Calculated properties

1. trigonal MoS3SeTi in P3m1, uniaxial strain ∥ [11-20]: +2.25%, transverse dimensions constant: vdW-DF-cx average DOS within approximately ±0.2 eV of the Fermi level 0.377 states/eV per atom, strain energy 5.129 meV/atom, uniaxial stress (tension positive) 3.775 GPa